Simulation summary

| Formula | Symmetry | System | Theory | Remark | Result |
|---|---|---|---|---|---|
| reaction Rh(CH2CHCHCH2)(Cp)* → Rh(Cp)* + CH2CHCHCH2* on Rh(100) | - | - | harmonic transition-state theory on RPBE//rev-vdW-DF2 | it probably has a faster way to split | base-10 logarithm of the per-site reverse rate constant in s⁻¹ at 300 °C and unit coverages -2.9; log10 of the reaction probability per gas-surface collision at 300 °C 0.0 |
| N dangling bond (backed by two Ga and one Al) near the interface of Si3N4 on the polar faces of Al0.25Ga0.75N | - | 0.8 Å into the Al0.25Ga0.75N from interface 2, the N face, (000-1), of Al0.25Ga0.75N against Si3N4, total charge 0, reaction: N-H + H′2 → N-H′ + HH′ | r²SCAN + transition-state theory with a kT/h prefactor | one path at one site in one model; more than one step, with one saddle converged; not checked against measurements | log10(k_f/s⁻¹) with zero-point energy correction at 125 °C -7.6; log10(k_f/s⁻¹) with zero-point energy correction at 400 °C 1.0; decadic logarithm of the ZPVE-corrected rate constant of the reverse reaction in s⁻¹ at 125 °C -7.6; decadic logarithm of the ZPVE-corrected rate constant of the reverse reaction in s⁻¹ at 400 °C 1.0 |
| solid Ga(hfac)(Me)2 | - | ordered model of a disordered molecular solid, space group I41/a, 8 formula units in the primitive cell, assumed isostructural with the indium analog | r²SCAN+rVV10//rev-vdW-DF2 | the same calculation in rev-vdW-DF2 missed its lab check on differences between like compounds; melting and decomposition are ignored | log₁₀(P_sat/Pa) at -75 °C -3.7; log₁₀(P_sat/Pa) at -25 °C 0.4; log₁₀(P_sat/Pa) at 25 °C 3.1; subl. temp. (VP = 1 mmHg) 278 K |
| hexagonal La2O3 | P-3m1 | Y on La's site next to interstitial O, charge -1, spin 1/2, about Cs symmetry, nucleus: La with 7 O at 2.38 to 2.84 Å, 3.55 Å from the atom with the most spin, mean of 2 alike | PBEsol on HSE06 geometries | this charge is never the stable one; the isotropic part lacks core polarization | ¹³⁹La isotropic hyperfine coupling constant -11.4 MHz; axial component T of the ¹³⁹La A-tensor (A∥ = a_iso + 2T) 1.16 MHz |
| the reactant complex of the gas-phase protolysis Co(acac)2 + CH3OH → Co(CH3O)(acac) + Hacac | - | quartet; Hacac: acetylacetone (enol), acac: acetylacetonate | ωB97X-D3(BJ) | - | H–O distance (bond formed in the reaction) 1.97 Å; H-O MBO (bond formed on reaction) 0.04 |
| Hf-site Zn near the a-HfO2/a-In3GaZn2O8 interface | - | in a-HfO2 at 2.0 Å from interface 1, site with 8 bonds to O, E_F set at the a-In3GaZn2O8 valence-band edge, against hcp Zn and hcp Hf phases | HISS | one site in one model; includes a wider rearrangement of the stack; not converged with the cell's size; a hybrid's energy for a metal is a doubtful reference; not checked against measurements | formation energy for a defect charge of -1 11.46 eV; formation energy for a defect charge of -2 13.29 eV |
| H-occupied O vacancy in amorphous In-La oxide with In:La = 5:1 | - | site-averaged | DFT (r2SCAN) | a learned potential made the glass; not checked against measurements | ΔE_r per H, empty vacancy (charge 0) + H2(g) → filled vacancy (charge +1), Fermi level at the conduction-band minimum, negative = exothermic -0.45 eV; ΔE_r per H, empty vacancy (charge +2) + H2(g) → filled vacancy (charge +1), Fermi level at the conduction-band minimum, negative = exothermic -0.09 eV |
| fluorinated bixbyite Y2O3(111), with 9.3 F per nm² | - | etch step *YF2 + HCl(g) → *YF2-Cl + H (on 1 O) (HCl splitting its H-Cl bond), at a site with one Y that starts bonded to O at 2.20, O at 2.22, O at 2.28, O at 2.33, F at 2.29 and F at 2.38 Å, 1.94 nm² cell | r²SCAN+rVV10 | the surface has many forms, and lower ones may exist | final-state length of the newly formed Y–Cl bond 2.63 Å |
| clean Ru(0001) surface | - | Cl atom (bonded to 3 Ru of the surface; one of 2 alike) of reacted WCl6 (split into Cl4W (on Ru) and 2 × Cl (on Ru)), at a coverage of 0.99/nm² | PBEsol ΔSCF on r²SCAN+rVV10 geometries | not checked against measurements; other products may be lower | Cl 2p3/2 binding energy shift relative to Cl bonded to W in gas-phase WCl6 (work function of the adsorbate-free surface added) -1.56 eV |
| W deposition on an W(110) substrate by thermal ALD with sequential exposures to WOCl4 and then B2H6 | - | doses: 10 Pa for 2 s then 100 Pa for 10 s, with 5 s purges | a mean-field microkinetic model on optB88-vdW//rev-vdW-DF2 (worse than guessing on published processes) | this model missed its lab check; self-limited growth; the outcome rests on a by-product's vapour pressure, which is very unsure | net W GPC at 100 °C 1.8 atoms/nm²; net W GPC at 200 °C 9.4 atoms/nm² |
| amorphous In-Ga-Zn-O (In:Ga:Zn = 3:1:2) | - | In atom (with a share of the trapped electrons; neighbours O at 2.18, 2.24 and 2.33 Å; nearest metal Zn at 3.04 Å; 1.95 Å from the defect) at an O vacancy holding one H (charge -1; as H on metal; the missing O was bonded to 3 In; nearest metals In at 1.9 Å, In at 2.2 Å, In at 2.2 Å, Zn at 3.5 Å and Zn at 3.5 Å) | LAK on r²SCAN geometries | such values missed their lab check, which had only other elements; a learned potential made the glass; it may ionize in a larger cell; metals trap two of the electrons, and in HSE06 such forms are almost never as stable as charge +1; includes a lasting rearrangement of the glass | ¹¹⁵In quadrupole coupling C_Q (eQV_zz/h) 182 MHz; quadrupolar asymmetry 0.59 |
| an O vacancy near the interface of GeO2 on Ge(001) (model 2) | - | 1.5 Å into the Ge from interface 1, total charge 0, reaction: Ge-Ge + H2O → Ge-OH + H-Ge | hybrid DFT (HSE06) | one path at one site in one model; not checked against measurements | forward barrier height 2.18 eV |
| amorphous In-Ga-Zn-O (In:Ga:Zn = 1:2:1) | - | In atom (bonded to 5 O at 2.05 to 2.20 Å), pristine structure from quench run 6 | HSE06 on r²SCAN geometries | such values missed their lab check, which had only other elements; a learned potential made the glass | ¹¹⁵In quadrupole coupling C_Q (eQV_zz/h) 354 MHz |
| Mo2C | Pbcn | (001) surface, ζ-Fe2N-type structure, axes a < c < b, 15.6 Å slab, relaxed in the 1×1 cell, a cut that shares one atomic plane's atoms between the two sides, with C outermost on both sides, for the Mo atom 1.64 Å below the outermost atom | DFT (r2SCAN) | - | vertical shift from the bulk lattice site (positive towards the vacuum) -0.09 Å; displacement parallel to the surface from the ideal bulk site 0.17 Å; Bader charge 0.53 e; nearest Mo–C separation 2.072 Å |
| non-crystalline Ga-Zn oxide of metal composition Ga:Zn = 2:1 | - | O atom (bonded to 3 Ga; 3.99 Å from the defect) at interstitial H (charge -1; as a hydroxyl; nearest metals Ga at 2.2 Å, Ga at 2.2 Å, Zn at 2.4 Å, Ga at 2.9 Å and Ga at 3.1 Å) | HSE06 on r²SCAN geometries | such values missed their lab check; a learned potential made the glass; metals trap two of the electrons | ¹⁷O QCC (C_Q) 6.27 MHz |
| niobium diboride | P6/mmm, #191 | diffusion of interstitial W | RPBE on r²SCAN geometries | not checked against measurements; a lower path may be missing | migration energy in the (001) plane 1.99 eV; E_m (3D) 2.70 eV; highest saddle-point energy along the W diffusion path relative to bulk W 12.06 eV; migration barrier for purely interstitial diffusion, without occupying a host lattice site 1.47 eV |
| Ca-doped wurtzite ZnS with Ca on 41.7% of cation sites | - | zero external stress, random alloy modelled by one Zn28Ca20S48 SQS | DFT (LDA) | not checked against measurements | k_t^2 20.8 % |
| the reaction CH3C(CH3)NCHCHN* → CH3C(CH2)NCHCHN* + H* on Al-terminated NiAl(100) | - | - | rev-vdW-DF2 | this method missed its lab check | E_TS − E_IS, with the adsorbed reactant as initial state 1.15 eV |
| Si2N2O | Cmc21 | Co migration by the interstitial mechanism, path: the lowest for long-range travel along one line, charge 0 | DFT (PBEsol) | a rival form or path lies close; not checked against measurements | activation volume for migration (positive when the barrier increases with pressure) -0.4 Å3 |
| α-cristobalite SiO2(101) with 4.9 single silanols per nm² | - | etch step (*NH)Si(CH3)3 + HCl(g) → *NH2 + SiCl(CH3)3(g) (HCl breaking the last Si-N back bond), 1.63 nm² cell | HSE06-D3(BJ)//r²SCAN+rVV10 with a ωB97M-V cluster correction | not checked against measurements; a proton is already shared or passed in the adsorbed state | reactant adsorption energy (negative if bound) -0.85 eV |
| non-crystalline In-Ga oxide of metal composition In:Ga = 1:5 | - | O atom (bonded to 3 Ga at 1.84 to 1.86 Å), pristine structure from quench run 8 | DFT (r2SCAN) | such values missed their lab check; a learned potential made the glass | ¹⁷O QCC (C_Q) 5.87 MHz; quadrupolar asymmetry 0.31 |
| hydroxylated bixbyite In2O3(111) (3.4 bridging OH nm⁻²) | - | reaction O-ZnCl* + H2O → O-Zn(OH)* + HCl (co-reactant's ligand exchange; following O-H* + ZnCl2 → O-ZnCl* + HCl; the grafted Zn is bonded to one O and one OH of the surface), 1.78 nm² supercell | r²SCAN+rVV10 | - | change in zero-point energy on adsorption, before reaction 0.12 eV; ΔZPE of reaction (separated reactants → separated products) -0.09 eV |
| Si(001) surface with a 2×1 surface unit cell and H termination | - | reaction Si(SiH3)4(g) + H* → Si(SiH3)3* + SiH4(g) (exchange with a surface group; the two bonds swap partners) at a surface Ge atom next to Si, 2.36 nm² supercell | r²SCAN+rVV10 | - | change in zero-point energy on adsorption, before reaction 0.01 eV; ΔZPE of reaction (separated reactants → separated products) -0.03 eV |
| H3PO4 attack on the Si–N bond of Si(SiH3)2(NH2)–NHSiH3 (SiRN cluster model) in water | - | microsolvated by 3 extra waters, 1 mol/L etchant, associative route | LC-ωPBE-D3(BJ)/SMD//B3LYP-D4 | this method missed its lab check; the change with temperature is unreliable; rough, as its top isn't a saddle; ωB97M-V's Si-N barriers are far below those from measured etch rates | log10 of the pseudo-first-order Eyring rate constant per bond in s⁻¹ at 80 °C and 1 mol/L etchant 9.0; log10 of the pseudo-first-order Eyring rate constant per bond in s⁻¹ at 160 °C and 1 mol/L etchant 7.9 |